DFT results

Crystal  Symmetry  System  Theory  Remark  Result
Au1 Bi2 Sb1  R-3m  neutral Sb-site vacancy (VSb), supercell of 28 atoms  LDA  -  DOS within ~0.4 eV of E_F 0.487 states/eV per atom
Mg3ScPt12  P4/mmm  -  r2SCAN  -  DOS within ~0.4 eV of E_F 0.728 states/eV per atom
Zr2Sn  Pnma  neutral Zr interstitial, 24-atom cell  r2SCAN  -  DOS within ~0.4 eV of E_F 0.753 states/eV per atom
tetragonal Pt3Al  P4/mbm  Sn dopant on an Al site (SnAl), on 1 of 8 sublattice sites  AM05  -  DOS within ~0.4 eV of E_F 0.524 states/eV per atom
MoSi2-type Ti2Pd  I4/mmm  Rh substituting for Ti, 1 in 18  r2SCAN  -  DOS within ~0.4 eV of E_F 0.801 states/eV per atom
Mo1 Nb1 S2 Se2  P-6m2  W dopant on a Mo site (WMo), on 1 of 4 sublattice sites  LDA  doubtful: the cells may differ in a second way, such as a distortion that only some of them made, so their differences needn't come from the stated change  DOS within ~0.4 eV of E_F 0.455 states/eV per atom
Sn4Ge3Si3  Cm  Bi substituting for Ge (site 1 of 3), 1 in 9  r2SCAN  -  DOS within ~0.4 eV of E_F 0.175 states/eV per atom
Al4 Co2 Cu1 Ni1  Amm2  neutral N interstitial (N_i), supercell of 32 atoms  PBEsol  -  DOS within ~0.4 eV of E_F 0.492 states/eV per atom
I1 Np1 O1  P4/nmm  -  r²SCAN+D3(BJ)  doubtful  DOS within ~0.4 eV of E_F 0.807 states/eV per atom; spin polarisation in the vicinity of the Fermi level 100 %
Al1 As2 In2 P1  P-3m1  -  AM05  -  DOS within ~0.4 eV of E_F 0.451 states/eV per atom
Al3 Ca2 Mg1 Zn4  P-4m2  neutral Zn-site vacancy (VZn) (site 1 of 3), supercell of 30 atoms  BEEF-vdW  -  DOS within ~0.4 eV of E_F 0.450 states/eV per atom
Pd1 Ta2  Fmmm  -  HSE06  -  DOS within ~0.4 eV of E_F 0.649 states/eV per atom
C1 Co1 Rh1 Y2  P4/mmm  -  MS1  -  DOS within ~0.4 eV of E_F 0.620 states/eV per atom
Zr5Sn3P  P63/mcm  Bi substituting for P, 1 in 4  r2SCAN  -  DOS within ~0.4 eV of E_F 0.481 states/eV per atom
Sc2 Sn1 Zn2  P4/mbm  neutral Sc antisite on the Zn site (ScZn), supercell of 30 atoms  LDA  -  DOS within ~0.4 eV of E_F 0.628 states/eV per atom
N3 Ta1 W2  P3m1  neutral W-site vacancy (VW) (site 3 of 4), supercell of 48 atoms  PBEsol  -  DOS within ~0.4 eV of E_F 0.522 states/eV per atom